crystal & symmetry & case & method & result \\
\hline
3C-SiC & F-43m, cubic & Be-for-C substitution & HSE06 & distance from the Be atom to its nearest neighbour, Si (charge +1) 2.10 Å; displacement of the Be atom from the lattice site (charge +1) 0.01 Å; distance from the Be atom to its nearest neighbour, Si (charge 0) 2.01 Å; displacement of the Be atom from the lattice site (charge 0) 0.07 Å \\
c-Si & - & substitutional Be & DD-RSH-CAM & distance from the Be atom to its nearest neighbour, Si (charge 0) 2.18 Å; displacement of the Be atom from the lattice site (charge 0) 0.03 Å; distance from the Be atom to its nearest neighbour, Si (charge -1) 2.19 Å; displacement of the Be atom from the lattice site (charge -1) 0.01 Å \\